{"compound": "amorphous InGaZnO4 of low density (4.75 g/cm³)", "system": "O atom (bonded to 1 In, 1 Ga and 1 Zn; 2.58 Å from the defect) at interstitial H (charge -1; as a hydroxyl; nearest metals Zn at 2.5 Å, In at 2.6 Å, Zn at 2.6 Å, In at 3.0 Å and Zn at 3.0 Å)", "method": "HSE06 on r2SCAN geometries", "remark": "such values missed their lab check; a learned potential made the glass; it may ionize in a larger cell; metals trap two of the electrons, and in HSE06 such forms are almost never as stable as charge +1", "quadrupole coupling C_Q of ¹⁷O [MHz]": 4.73}